GGA-PBEsol run on KRbCd2F6 (space group Fm-3m) finished: bulk modulus = 63 GPa
PET-OMat-S (machine-learned potential) run on SrCo2Sb2 (space group I4/mmm) finished: bulk modulus = 64 GPa
GGA-PBEsol run on monoclinic Zn₂In₂La₂TeSe₅ (space group Pm) finished: bulk modulus = 25 GPa
HISS run on rhombohedral CuK₂Rb₃P₂ (space group R-3m) finished: bulk modulus = 20 GPa